Calculated properties

[r²SCAN] α-quartz SiO2 [P3_221], P at the O position (PO), net magnetization 1 μB (q = +2), 2 μB (q = +1), metastable geometry for q = +2 (remark: it has rearranged away from the named sites; the spin is unsure; a lower electronic state was found; one vibration describes it poorly; such values missed their lab check): effective phonon energy (charge +2, along the +2/+1 configuration coordinate) = 40 meV, Huang Rhys factor (charge +1, from the geometry of charge +2) = 160, effective phonon energy (charge +1, along the +2/+1 configuration coordinate) = 16 meV, emission width at 0 K (electron capture at charge +2) = 0.65 eV
[r²SCAN] monoclinic HfO2, Mn at the Hf position (MnHf), total magnetic moment 4 μB for q = +1 and 3 μB for q = 0 (remark: the spin is unsure; one charge would lose its carrier to a band; such values missed their lab check): effective phonon energy (charge +1, along the +1/0 configuration coordinate) = 24 meV, relaxation energy (charge 0, from the geometry of charge +1) = 0.89 eV, Huang Rhys factor (charge 0, from the geometry of charge +1) = 22, effective phonon energy (charge 0, along the +1/0 configuration coordinate) = 32 meV, emission width at 0 K (electron capture at charge +1) = 0.52 eV